1. thermal ALD of Ru on Ru(10-11) from RuO4, then N2H4, doses: 10 Pa for 2 s then 100 Pa for 10 s, with 5 s purges: a mean-field microkinetic model on rev-vdW-DF2 (worse than guessing on published processes) (remark: this model missed its lab check; self-limited growth) net Ru growth per cycle (200 °C) 2.5 atoms/nm², net Ru growth per cycle (300 °C) 2.7 atoms/nm²